DFT results

## ordered In0.25Al0.75N (space group Amm2, #38), neutral Al vacancy defect (site 1 of 2), 32-atom cell, from the pure elements
DFT (PBEsol) results
remark: doubtful
formation energy: 9.13 eV

## Pd2CuAl(100) surface (space group I4/mmm, #139), 12.0 Å film
vdW-DF2 results
calculated band gap: 0.00 eV

## Ni6Ga2N (space group Fm-3m, #225)
DFT (LDA) results
remark: doubtful: it includes the strain energy of another functional's geometry
heat of formation: -0.34 eV/atom

## Na3LiB4C4 (space group P-6m2, #187)
PET-OMAD-S (machine-learned potential) results
remark: doubtful: the cell and its end members may not have kept one structure
energy of mixing ΔE_mix (reference states: NaBC and LiBC, both in space group P-6m2): 28.17 meV atom⁻¹

## Ca4MgAg (space group P4/mmm, #123), neutral native Ca interstitial, 24-atom cell, from the pure elements
DFT (LDA) results
remark: doubtful: it includes the strain energy of another functional's geometry
formation energy: 1.50 eV

## β-cobalt(111) surface, 6.0 Å film
DFT (PBEsol) results
surface energy γ: 2.50 J/m²
expt.: Co (Fm-3m): mean surface energy = 2.282 J/m² (high temperature, near melting point)

## Nb4AlC3 MAX phase
DFT (r2SCAN) results
density of states within about 0.4 eV of the Fermi energy: 0.307 states/eV per atom

## MgHfN2 (space group R-3m, #166)
hybrid DFT (HSE06) results
calculated band gap: 2.22 eV